- vacant O site with 2 N occupying 2 adjacent O sites, near the amorphous HfO2/amorphous InGa3Zn2O8 interface, 0.7 Å into the amorphous InGa3Zn2O8 from interface 1: r2SCAN (remark: one site in one model; the glass itself may hold the carrier; the defect moves or rebonds away from this site; includes a wider rearrangement of the stack; the same calculation in HSE06 missed its lab check) (+4/+3) charge transition level above the VBM of amorphous InGa3Zn2O8 1.00 eV, (+3/+2) charge transition level above the VBM of amorphous InGa3Zn2O8 1.43 eV, (+3/0) charge transition level above the VBM of amorphous InGa3Zn2O8 1.34 eV, (+2/0) charge transition level above the VBM of amorphous InGa3Zn2O8 1.29 eV
- reaction Ru(PhEt)(chd)* → Ru(chd)* + PhEt* on Ru(0001), PhEt: ethylbenzene, chd: 1,3-cyclohexadiene: harmonic transition-state theory on optB88-vdW//rev-vdW-DF2 (remark: the same calculation in rev-vdW-DF2 missed its lab check on barriers; the path may rise further; only an estimate, as no saddle converged) decadic logarithm of the forward rate coefficient in s⁻¹ at 200 °C 0.6, decadic logarithm of the forward rate coefficient in s⁻¹ at 300 °C 2.9, decadic logarithm of the forward rate coefficient in s⁻¹ at 400 °C 4.6, log10 of the backward rate constant in site⁻¹ s⁻¹ at 300 °C and unit coverages -19.2, log10 of the reaction probability per incident gas molecule at 300 °C 0.0
- a-In-Ga-O (cation ratio In:Ga = 1:5), O atom (neighbours Ga at 1.86 Å (which has 5 O), In at 2.14 Å (5 O); H at 0.994 Å; 0.99 Å from the defect) at interstitial H (charge 0; as a hydroxyl; nearest metals Ga at 2.1 Å, Ga at 2.4 Å, In at 2.7 Å, Ga at 2.7 Å and Ga at 3.3 Å): LAK on r²SCAN geometries (remark: a learned potential made the glass; this form is never the stable one in HSE06) s-orbital spin population in the atom's PAW sphere 0.008 electrons, p contribution to the atom's net spin in its projector augmented-wave (PAW) sphere 0.066 electrons
- Si(100)(2×1)-Br, one Br atop each dimer atom, etch step (*Si)2(*SiBr)SiBr + H(g) → Si-H-Si, with the radical bridging the two atoms whose bond has parted (H• breaking the Si-Si back bond), 1.18 nm² cell: HSE06-D3(BJ)//r²SCAN+rVV10 (remark: not checked against measurements) pre-reaction adsorption energy, negative for a bound state -0.03 eV, ΔE_rxn (separated reactants → product) -0.66 eV
- Mo(CH3)Cl4(ads) → MoCl4(ads) + CH3(ads) on Mo(110): harmonic transition-state theory on optB88-vdW//rev-vdW-DF2 (remark: the same calculation in rev-vdW-DF2 missed its lab check on barriers; only an estimate, as no saddle converged; a reactant or product has no intact minimum) log10 of the backward rate constant in site⁻¹ s⁻¹ at 300 °C and unit coverages 0.1
- gaseous SeMe2, name: dimethylselenium: r²SCAN-D4//ωB97X-D3(BJ) (remark: this method's mean absolute error is over its lab check's limit) vertical IE 8.19 eV
- amorphous InGaZnO4, O atom (of a hydroxyl; neighbours Ga at 1.96 Å (which has 5 O), Zn at 2.12 Å (4 O), In at 2.40 Å (5 O); H at 0.996 Å; 1.0 Å from the defect) at interstitial H (charge +1; as a hydroxyl; nearest metals Ga at 2.5 Å, Zn at 2.6 Å, Zn at 2.7 Å, In at 2.7 Å and Zn at 3.1 Å), 1 eV broadening, energy scale calibrated to ZnO's measured peak: r²SCAN with half a core hole (remark: such values missed their lab check; a learned potential made the glass) onset energy of the oxygen K-edge NEXAFS spectrum at the 0.25 Mb level 533.10 eV, E_centroid (O K-edge XAS, 528–548 eV) 540.19 eV, X-ray absorption peak energy E_p (O K edge, 1st of 3 peaks) 536.3 eV, E_peak (O K-edge XAS, 2nd of 3 peaks) 540.6 eV, energy of the 3rd of 3 peaks in the O K-edge XAS spectrum 546.9 eV
- rutile tin dioxide, point defect Ta_Sn, charge +1, atom: O with 1 Ta at 2.00 Å and 2 Sn at 2.11 to 2.12 Å, 2.0 Å from the defect: PBEsol ΔSCF on r²SCAN geometries (remark: such values missed their lab check) O 1s core-level binding energy shift from the defect-free crystal 0.51 eV
- alpha-alumina [R-3c], (N_O + N_O) complex, charge -1, spin 1/2, about C1 symmetry, nucleus: Al with 5 O at 1.87 to 1.98 Å and 1 N at 1.88 Å, 1.88 Å from the atom with the most spin: PBEsol on HSE06 geometries (remark: the isotropic part lacks core polarization) ²⁷Al isotropic hyperfine coupling constant -13.9 MHz, b(²⁷Al) = (A_∥ − A_iso)/2 1.38 MHz
- gaseous AlCl2(PH3), name: dichloro(phosphine)aluminium: binary-encounter-Bethe (BEB) theory on Hartree-Fock orbitals with an ωB97M-V threshold (remark: not checked against measurements) total electron ionization (EI) cross-section maximum 14.1 Å², electron energy at the peak of the ionisation cross section 62 eV
- body-centered cubic tantalum, diffusion of the Ru_Ta-V_Ta complex, path: the lowest for long-range travel: RPBE (remark: the same calculation in PBEsol missed its lab check) lowest principal component of the activation elastic dipole tensor, transition state minus the orientation average of the ground state (positive if the crystal expands) 1.3 eV, middle eigenvalue of ΔP = P_saddle − ⟨P_ground state⟩, with ⟨ ⟩ the average over orientations (positive for lattice expansion) 2.8 eV, largest principal value of the saddle-point elastic dipole tensor relative to the orientationally averaged ground-state dipole tensor (positive for lattice expansion) 2.8 eV
- anatase titanium dioxide [I4_1/amd], point defect Si_O, in the growth that favours it most, with chemical potentials relative to the elements of -1.08 eV for Si and -3.99 eV for O: r²SCAN with HSE06 band edges (remark: not checked against measurements) ΔE_f(q = +4) with the Fermi energy at the VBM -12.11 eV
- reaction SiHF3* → SiHF2* + F* on tetragonal MoSi2(112): non-spin-polarized r²SCAN+rVV10//rev-vdW-DF2 (remark: the same calculation in rev-vdW-DF2 missed its lab check; these minima needn't be the lowest) forward barrier height from the neighbouring reactant-side minimum to the transition state 0.756 eV, transition-state energy relative to the local minimum just after it on the reaction path 0.879 eV
- a shorted capacitor of tetragonal (P4mm) PbTiO3 (001) between V(001) electrodes, 16 cation planes thick, ending in TiO2 below and PbO above, bcc V strained to fit the film, abrupt single-domain model, at the bottom electrode: RPBE on r²SCAN+rVV10 geometries (remark: the same calculation in r2SCAN+rVV10 missed its lab check; the electrode is strained by up to 7.9%; carriers spilled into the film in r2SCAN+rVV10, so barriers and fields reflect a pinned band edge, not the interface; sensitive to the k-mesh; includes any change in the interface's bonding) change in the interfacial barrier E_C − E_F on ferroelectric switching (P away from minus toward the electrode) 0.25 eV
- perovskite BaTiO3 with 7 Sn for Ti in 8 formula units, one quasi-random cell, stress-free, space group Pm-3m: PBEsol (remark: not checked against measurements; its symmetry isn't settled) lowest zone-centre optical mode frequency (40-atom cell, LO–TO splitting neglected) 15 cm-1, highest optical phonon frequency at q = 0 (40-atom cell, no non-analytical correction) 751 cm-1
- aqueous cleavage of the Si-Si bond of SiF-Si under the dimer of a nine-atom cage cut from Si(100) and capped with H (a cluster model of silicon) by F⁻, 3 further explicit waters, etchant at 1 mol/L, associative path: ωB97M-V/C-PCM//B3LYP-D4 (remark: this method missed its lab check; in ωB97M-V/SMD it lies below a neighboring minimum, so is no barrier from that side) Gibbs free energy of the first transition state (Si-F bond formation) relative to the separated reactants at 25 °C 28.2 kJ mol⁻¹